Calculations on SrLa2Zn3Sn3 [P63/mcm] with DFT (r2SCAN) yield a ρ_calc of 6.29 g/cc, a ΔE vs. competing phases of 48 meV atom⁻¹, an atomization energy per atom of 3.32 eV per atom and a density of states at the Fermi energy of 0.62 per eV per atom.

Calculations on Mg2HgZnPo4 [Pmn21] with hybrid DFT (HSE06) yield a computed minimum vertical gap between the valence and conduction bands of 0.69 eV.